## tetragonal Ba2CuAuO4 [P4/mmm], -3% (100) biaxial strain
PBEsol+D3(BJ) results
density of states within about 0.2 eV of the Fermi level: 0.723 states/eV per atom
largest spin moment on one atom: 0.000 μB

## Ba2GeO4 [I4/mmm], -1% uniaxial strain along [001]
DFT (PBEsol) results
remark: without LO-TO splitting
highest zone-center phonon frequency: 534 cm-1